Task: estimate the GGA-PBE result for a two-dimensional (2D) nanosheet of HfSnSe2Te2 (both in-plane lattice constants changed by +0.5%).
Answer: DOS within ~0.2 eV of EF 0.253 states/eV per atom, strain energy per atom 0.453 meV atom⁻¹ and mean in-plane 2D stress (positive = tensile) 0.305 N/m

Q: What does PBE+D3(BJ) give for CaZn2PSb [Pmmm, no. 47] (remark: doubtful)?
A: The DOS within ~0.2 eV of EF is 0.196 states/eV per atom.

Task: estimate the LDA+SOC result for simple cubic Sn.
Answer: ⟨vF⟩ 13.66 10⁵ m/s

Task: estimate the GGA-PBEsol result for Ag2PdSn [Pmmn, no. 59] (at the lattice parameters of Ag2NiSn).
Answer: DOS within ~0.2 eV of EF 0.328 states/eV per atom